DFT results

the aqueous oxidation of the Si-Si bond of Si(OH)-Si under the dimer of a nine-atom cage cut from Si(100) and capped with H (a cluster model of silicon) by H2O2 (3 further explicit waters, etchant at 1 mol/L, multistep oxidation) was studied in ωB97M-V/SMD//B3LYP-D4 (remark: this method missed its lab check), where its ΔG‡(25 °C, largest rise from reactants or any earlier minimum) equals 90.1 kJ mol⁻¹, its log₁₀(k_TST/s⁻¹) per bond (25 °C, [etchant] = 1 M) equals -3.0 and its per-bond log_10(k_TST/L mol⁻¹ s⁻¹) at 25 °C in the dilute limit equals -3.0. Within ωB97M-V/SMD//B3LYP-D4, the aqueous cleavage of the Si-C bond of Si(OH)3-CH2NH2 (a cluster model of a low-k film, as made or after a plasma) by HF (3 further explicit waters, etchant at 1 mol/L, associative path) (remark: this method missed its lab check) is found to have a ΔG‡(25 °C, largest rise from reactants or any earlier minimum) of 110.1 kJ mol⁻¹, a log₁₀(k_TST/s⁻¹) per bond (25 °C, [etchant] = 1 M) of -6.5 and a per-bond log_10(k_TST/L mol⁻¹ s⁻¹) at 25 °C in the dilute limit of -0.7. the aqueous cleavage of the Sn-O bond of Sn(OH)3-OIn(OH)2(H2O) (a cluster model of an oxide of In, Ga, Zn or Sn, such as IGZO or ITO) by HF with H3O⁺ (3 further explicit waters, etchant at 1 mol/L, its parts already together, a path on which the metal first binds the new group) was studied in PBE0-D3(BJ)/SMD//B3LYP-D4 (remark: this method missed its lab check; the metal has fewer neighbors than in many solids, so may react far more easily than its film; the metal may hold too few waters; ωB97M-V's barriers on metals are below measured ones; forms with a further bridge, which can be much lower, were left out), where its ΔG‡(25 °C, largest rise from reactants or any earlier minimum) equals 51.0 kJ mol⁻¹ and its decadic logarithm of the Eyring–Polanyi rate per bond in s⁻¹ at 25 °C with the pre-formed etchant complex at 1 mol dm⁻³ equals 3.9. Within ωB97M-V/C-PCM//B3LYP-D4, the Ge-Ge bond-breaking attack of H2F3⁻(aq) on the GeH2(GeH3)-GeH3 cluster model of germanium (3 further explicit waters, etchant at 1 mol/L, an alternative to the lowest path found, direct path with no adduct) (remark: this method missed its lab check; ωB97M-V's barriers for Ge and SiGe are far above those from measured etch rates) is found to have a ΔG‡(25 °C, largest rise from reactants or any earlier minimum) of 163.9 kJ mol⁻¹.